Ta2CN (space group P-6m2) (3:3 superlattice) was studied in PBE, where its theoretical electronic band gap equals 0.0 eV.
HfSnCl8 (space group P-1) (2:2 superlattice) was studied in PBE+D3(BJ) (remark: doubtful), where its direction-averaged hole mass m_h (harmonic mean) equals 2.091 m_0.